| Formula | Case | Method | Remark | Stable charge across the gap of amorphous Si3N4 [e] |
|---|---|---|---|---|
| sodium interstitial close to the SiO2/Si3N4 interface | 4.8 Å into the amorphous Si3N4 from interface 2, bonded to 1 H + 3 N at charge +1 | HISS | one site in one model; shallow levels aren't counted | 1 |